Simulation summary

Calculations on rhombohedral Ti2IrCo in No. 166 with PBEsol+SOC yield a calculated band gap of 0.00 eV.
Calculations on tetragonal LaMnSiN in No. 129 (-3.6% uniaxial strain along [001]) with PBEsol yield a volume of 15.0 Å³ per atom.
With r2SCAN, we obtain for triclinic Pd2Cu13 in No. 2 (-1.5% biaxial strain in the (001) plane) a lattice constant a of 5.634 Å, a lattice constant b of 5.682 Å, a lattice constant c of 6.316 Å, a density of 9.724 g/cm³, a mean distance to the nearest neighbour of 2.491 Å and a shortest distance from Cu to its first shell of neighbours of 2.454 Å.
With r2SCAN, we obtain for Li4PbP2 in R-3m a density of states within about 0.2 eV of the Fermi level of 0.306 states/eV per atom.
Calculations on Ta7Mo in R-3m with HSE06 (remark: doubtful: it includes the strain energy of another functional's geometry) yield an energy of formation of -0.05 eV per atom.
Calculations on Pt5AlGe in P4/mmm (on the lattice of Pt5InGe) with LDA yield a density of states within about 0.2 eV of the Fermi level of 0.481 states/eV per atom.
With rVV10, we obtain for C4H12Sn in Pnma a mean electron mass of 0.53 electron masses.
With WC, we obtain for skutterudite LaRu4Sb12 a density of states within about 0.4 eV of the Fermi level of 0.508 states/eV per atom.
With optPBE-vdW, we obtain for cubic TaCo2 in No. 227 (on the lattice of PuCo2) a density of states within about 0.2 eV of the Fermi level of 1.508 states/eV per atom, a spin polarisation near the Fermi level of -21.15 % and a largest spin moment on one atom of 0.353 μB.
Calculations on hexagonal SrGa2P2 in No. 194 (on the lattice of SrAl2P2) with PBEsol (remark: doubtful: the gap is so narrow that the bands may be crossed or inverted) yield a calculated band gap of 0.09 eV.
Calculations on PtMo2Se4Te2 in P-6m2 with HSE12 yield a calculated band gap of 0.00 eV.
Calculations on tetragonal Gd2CuO4 in No. 139 with N12 yield a density of states within about 0.2 eV of the Fermi level of 0.104 states/eV per atom, a spin polarisation near the Fermi level of 2.15 % and a largest spin moment on one atom of 6.733 μB.
With PET-OMat-S (machine-learned potential), we obtain for L21 MnCo2Sn (+3% uniaxial strain along [110], other dimensions held) an energy relative to the unstrained cell of 10.19 meV/atom and a uniaxial stress, positive in tension of 7.837 GPa.
With PBE0, we obtain for chalcopyrite AgInSe2 in I-42d (-0.5% biaxial strain in the (110) plane) a calculated smallest direct gap of 1.573 eV. When unstrained AgInSe2 (I-42d) is measured, the band gap is 1.18 eV.
Calculations on tetragonal CrGeAl2 in No. 139 with PBEsol yield a density of states within about 0.4 eV of the Fermi level of 0.572 states/eV per atom, a largest spin moment on one atom of 2.051 μB, a magnetocrystalline anisotropy (positive for an easy axis) of 0.003 meV/atom, a magnetocrystalline anisotropy per volume (positive for an easy axis) of 0.039 MJ/m³ and an orbital moment of the most magnetic element of -0.016 μB.
With PBEsol, we obtain for NaAu3ZrTe4 in P-42m a mean electron mass of 0.26 electron masses.